Simulation summary

wurtzite AlN (P63mc), C on N's site, net spin 1 μB at charge 0 and 0 μB at charge -1 by r2SCAN meta-GGA (remark: this level is far from its measurements; such values missed their lab check) => emission width at 0 K (electron capture at charge 0) 0.57 eV
In-doped polar orthorhombic HfO₂ (Pca2₁) with In on 6.25% of cation sites and charge-compensating vacancies on 1.56% of O sites, (111) film at 0% biaxial strain, one quasi-random Hf30In2O63 cell, single domain, axis 1 the long one and 3 along the polarization as counted from fluorite by DFT (PBEsol) (remark: not checked against measurements) => elastic constant C44 85 GPa, elastic constant C55 83 GPa, elastic constant C66 117 GPa
H₂O₂-mediated oxidation of the SiGe model compound Ge(SiH₃)₂F–H at the Ge–H bond in water, 3 further explicit waters, etchant at 1 mol/L, a second alternative to the lowest path found, multistep oxidation by ωB97M-V/C-PCM//B3LYP-D4 (remark: this method missed its lab check; rough, as a constrained structure stands in for a saddle; a closed shell was kept, though an open one is lower; probably too high, as this functional overestimates saddles with a long O-O bond; ωB97M-V's barriers for Ge and SiGe are far above those from measured etch rates) => Gibbs energy barrier at 25 °C (largest rise from the reactants or any minimum reached first) 172.5 kJ/mol
Zr at the Cu(111)/TaN(0001) coincidence interface with N-terminated WC-type TaN, most stable site, one solute atom per 0.66 nm², matched at 4:3 surface cells, rotated by 30°, TaN strained by -0.6% and -0.6% by r2SCAN meta-GGA (remark: an idealized interface, with no sites tried inside the TaN; the two sides sheared, so it depends on the coverage) => shortest Zr-N distance from the solute 2.08 Å, shortest Zr-Cu distance from the solute 2.59 Å, Bader charge of the Zr solute 1.93 e, Voronoi volume of the Zr solute 11.6 Å³
the reaction AlH(CH3)2F* → AlH(CH3)F* + CH3* on Al-terminated γ-TiAl(110) by RPBE//rev-vdW-DF2 (remark: further bonds break past the saddle) => activation barrier from the adsorbed reactant 0.58 eV
amorphous mixed oxide of indium, gallium and zinc in the atomic proportions 2:1:1, O atom (bonded to 4 In; 2.78 Å from the defect) at interstitial H (charge +1; as a hydroxyl; nearest metals Zn at 2.5 Å, In at 2.7 Å, In at 2.8 Å, In at 3.2 Å and In at 3.2 Å) by r2SCAN meta-GGA (remark: not checked against measurements; a learned potential made the glass; without the cell's charged background, about 0.2 eV higher per unit of positive charge; with the core hole its sign may differ) => initial-state O 1s binding-energy shift (relative to its element's mean in the defect-free film) 0.57 eV, initial-state O 1s binding-energy shift (relative to the same atom without the defect) 0.24 eV
transition state for gas-phase ligand exchange between Ir(CH₂CHCH₂)(CO)₃ and Al(CH₃)₃ to give Ir(CH₃)(CO)₃ and Al(CH₂CHCH₂)(CH₃)₂, singlet path by ωB97X-D3(BJ) => Ir-C distance (breaking bond) 2.23 Å, Ir-C Mayer bond order (breaking bond) 0.70, Al-C distance (breaking bond) 2.20 Å, Al-C Mayer bond order (breaking bond) 0.54, Ir-C distance (forming bond) 2.25 Å, Ir-C Mayer bond order (forming bond) 0.54
Al(110) surface carrying 17.8 adsorbed nitrogen atoms per nm², with no termination before adsorption, reaction NH3(g) → N(surface) + 3/2 H2(g), 0.90 nm² cell by RPBE//r²SCAN+rVV10 (remark: r2SCAN+rVV10 missed its lab check; a rebuilt layer, which a real surface needn't reach) => mean reaction energy (from zero up to this coverage) -0.86 eV
isolated neutral Se–Ag atom pair, lowest electronic state found, classical scattering by the repulsive part of the potential, by centre-of-mass energy by scalar-relativistic PBE0 (remark: not checked against measurements) => momentum-transfer cross section (at 100 eV) 4.51 Å², momentum-transfer cross section (at 300 eV) 2.94 Å², momentum-transfer cross section (at 1000 eV) 1.64 Å², momentum-transfer cross section (at 3000 eV) 0.857 Å²
rhombohedral Bi₂Te₃, gallium at the bismuth position by r²SCAN+rVV10 with HSE06 band edges (remark: such peaks were too low in GaN; this method missed its lab check on levels) => emission peak if radiative (hole capture at charge -2) 0.53 eV
isolated neutral Mg–Cu atom pair, lowest electronic state found, classical scattering by the repulsive part of the potential, by centre-of-mass energy by scalar-relativistic MP2 (remark: not checked against measurements) => momentum-transfer cross section (at 100 eV) 2.82 Å², momentum-transfer cross section (at 300 eV) 1.68 Å², momentum-transfer cross section (at 1000 eV) 0.802 Å², momentum-transfer cross section (at 3000 eV) 0.367 Å²
amorphous Hf2Si2O5N2, reaction Hf-O + H2O → Hf-OH + H-O of one molecule with one Hf-O bond, at one 2.11 Å bond picked as typical, with the attacked Hf bonded to 4 O and 2 N, and the leaving O to 1 Si and 2 Hf at angles of 97° and 100° to the bond, in the product by r²SCAN+rVV10 (remark: a learned potential made the glass; other bonds change too; the attacked bond doesn't fully break) => distance from the attacked Hf to the leaving O 2.36 Å, distance from the attacked Hf to the molecule's O 2.20 Å, distance from the molecule's O to the transferred H 3.50 Å, distance from the leaving O to the transferred H 1.00 Å
Mo(110) slab with a CO adsorbate layer, 1.12 nm² cell by rev-vdW-DF2 (remark: a forced packing, past saturation; lies above a mixture of thinner and denser layers in rev-vdW-DF2) => mean adsorption energy per adsorbate (negative if bound) (15.2 per nm²) -1.40 eV
an O vacancy with added F near the interface of Al2O3 on As-terminated In0.5Ga0.5As(001), 1.0 Å into the amorphous Al2O3 from interface 1, the upper As-terminated (001) face of In0.5Ga0.5As against Al2O3 by HSE06 hybrid DFT (remark: one site in one model) => net spin moment (charge state +1) 0.00 μB, length of the F atom's shortest bond, to Al (charge state +1) 1.804 Å, intrinsic atomic orbital (IAO) charge of the F atom (charge state +1) -0.49 e
the fcc Rh(111) / 7.1 Cl atoms per nm² / fcc Rh(111) junction, listed from the bottom up, close-packed rows parallel, the two leads twinned by PBEsol + Landauer transport (remark: the same calculation in r2SCAN missed its lab check on sharp joins of pure metals; an idealized interface) => specific resistance 0.523 fΩ m², mean electron reflection probability 53.1 %, Landauer conductance per area 1.016 ×10¹⁵ S/m²
gas-phase dissociation InMeEt → InMe + C2H5 by PBE0-D3(BJ)//ωB97X-D3(BJ) (remark: not checked against measurements) => bond dissociation energy at 0 K 0.88 eV